First-principles data

- H/Si(100)-(2×1) at 1 ML coverage (one H on each dimerized Si), band of the twist of CH2 bonded to C and Si (mixed with the rock of CH3 bonded to C; the higher in wavenumber of 2 such; one mode per cell) at the reacting site after the step Si-H* + Si(nPr)Cl3 → Si-Si(nPr)Cl2* + HCl, cell covering 1.2 square nanometres: r2SCAN+rVV10 (remark: not checked against measurements; this method's intensities are noisy on Si and Ge, and weak ones by twofold or more; the product may have lower forms) absolute IR intensity A per cell (E-field perpendicular to the surface) 0.3 km/mol
- the reaction Al(N(CH3)2)(EtCp)* → Al(EtCp)* + N(CH3)2* on Al/Ni-terminated NiAl(110): harmonic transition-state theory on rev-vdW-DF2 (remark: this method missed its lab check on barriers) 200 °C forward rate constant, log10(k/s⁻¹) 5.5, 300 °C forward rate constant, log10(k/s⁻¹) 6.8, 400 °C forward rate constant, log10(k/s⁻¹) 7.7, log10 of the reverse rate coefficient in s⁻¹ per surface site at 300 °C, for unit coverages of the reacting species 9.9
- gaseous PdCp, name: (cyclopentadienyl)palladium: CCSD(T)//ωB97X-D3(BJ) (remark: not checked against measurements) VDE of the anion after isomerisation 1.79 eV
- self-trapped holes (a peroxide at charge +2) in amorphous InGaZnO4 of low density (5.24 g/cm³), on atoms within a few Å of an O site at the top of the valence band, originally bonded to Ga at 1.88 Å, Zn at 1.90 Å, In at 2.06 Å: DD-PBE0 (remark: a learned potential made the glass; not checked against measurements, and a related check on crystals missed; a single hole may be bound too weakly; one site in one model) U_eff -0.37 eV
- gas-phase reaction [Ag(Me-amd)]2 → 2 Ag(Me-amd), Me-amd: N,N'-dimethylacetamidinato: PBE0-D3(BJ) (remark: not checked against measurements) ΔH_diss at 298 K 300.0 kJ/mol, ΔrS(298 K, 1 bar) 226 J/(mol K)
- α-cristobalite SiO2(101) with 4.9 single Si-OH groups per nm², etch step (*CH2)2(*O)SiF + HF(g) → (*CH2)(*O)SiF2 + *CH3 (HF breaking the Si-C back bond; CH2 in place of two of the site's O neighbours), simulation cell with a 1.63 nm² cross-section parallel to the surface: ωB97M-V//r2SCAN+rVV10 with a CCSD(T) cluster correction (remark: not checked against measurements) reactant adsorption energy before reaction (negative means binding) -0.61 eV, reaction energy from the separated reactants to the product -0.99 eV
- amorphous indium zinc oxide with an atomic In:Zn ratio of 1:3, Zn atom (neighbours O at 1.94, 1.96 and 1.97 Å; H at 1.74 Å; nearest metal Zn at 3.03 Å; 1.74 Å from the defect) at an O vacancy holding one H (charge +1; as H on metal; the missing O was bonded to 1 In and 3 Zn; nearest metals Zn at 1.9 Å, In at 2.1 Å, Zn at 2.3 Å, Zn at 2.8 Å and Zn at 3.2 Å): r2SCAN (remark: such values missed their lab check; a learned potential made the glass) ⁶⁷Zn NQCC (C_Q) 22.8 MHz, electric field gradient asymmetry parameter 0.51
- alpha-Al2O3 (space group #167), hydrogen interstitial adjacent to a hydrogen interstitial, charge +1, spin 1/2, about C1 symmetry, nucleus: O with 4 Al at 1.86 to 2.00 Å and 2 H at 1.99 to 2.12 Å, 2.12 Å from the atom with the most spin: r2SCAN on HSE06 geometries (remark: this charge is never the stable one) electric quadrupole interaction constant eQV_zz/h of O-17 2.01 MHz, Voronoi atomic spin population ρ 0.053 electrons
- layered hexagonal (held flat) GaN with Gd on 8.33% of the cation sites, stress-free, one quasi-random Ga44Gd4N48 cell: r2SCAN (remark: not checked against measurements) a-axis lattice constant 3.367 Å, c lattice parameter 4.782 Å
- CH3CH2CH2CH3 adsorbed on Ru(10-15): r2SCAN+rVV10//rev-vdW-DF2 (remark: the same calculation in rev-vdW-DF2 missed its lab check) binding energy to the surface (negative if bound) -1.07 eV, formation energy with CH4(g) and H2(g) as reference states 1.14 eV
- anatase TiO2 (space group #141), ruthenium interstitial: HSE06 shortest Ru–O bond length, q = +3 1.95 Å, shortest Ru–O bond length, q = +2 2.00 Å
- gaseous CBr2I2, name: dibromodiiodomethane: PBE0-D3(BJ)//ωB97X-D3(BJ) (remark: not checked against measurements) adiabatic IP (cation undergoes rearrangement) 8.93 eV, EA_v 1.40 eV, EA_adiab 2.03 eV, vertical detachment energy (VDE) of the anion 2.78 eV